Simulation summary

transition state for the gas-phase ligand-exchange reaction VCl4 + Al(CH3)3 → V(CH3)Cl3 + Al(CH3)2Cl, doublet path by ωB97X-D3(BJ) → distance between the V and Cl atoms of the bond being broken 2.18 Å, Mayer bond order (MBO) of the V–Cl bond being broken 0.99, distance between the Al and C atoms of the bond being broken 1.98 Å, Mayer bond order (MBO) of the Al–C bond being broken 0.96, distance between the V and C atoms of the bond being made 3.16 Å, Mayer bond order of the forming V-C bond 0.09